Q: What does r2SCAN give for Co2 Sn1 Th2 (space group Cmmm, No. 65)?
A: The density is 10.47 g/cm³, the cohesive energy is 5.27 eV/atom and the states at Fermi level is 0.791 per eV per atom.

Task: estimate the r2SCAN+rVV10 result for Ba2GaSn3H (space group P3m1).
Answer: volume 28.7 Å³ per atom

Q: What does PBEsol give for Sc2Ta4O2Se11 (space group P-1)?
A: The calculated least direct gap is 0.28 eV and the calculated band gap with spin-orbit coupling is 0.25 eV.

Q: What does HSE06 give for Al2 O7 Rb2 Sb2 (space group P3̄m1, No. 164)?
A: The calculated band gap is 4.70 eV.

Task: estimate the r2SCAN, static, by perturbation theory result for Ga1 O8 P2 Sb1 (space group C2, No. 5).
Answer: powder-averaged static d 1.81 pm/V and largest static d for like polarisations 3.10 pm/V

Q: What does r2SCAN give for lead(II) squarate (space group C2/m, No. 12)?
A: The net moment is 0.00 μB per atom.

Task: estimate the DD-r2SCANH with spin-orbit coupling result for As2 Ge1 K2 (space group Ibam, No. 72).
Answer: excess of the least direct gap over the band gap by DD-r2SCANH 0.09 eV

Q: What does r2SCAN+rVV10 give for Ge1 Li2 S2 Se1 (space group Cmc2₁, No. 36)?
A: The net moment is 0.00 μB per atom.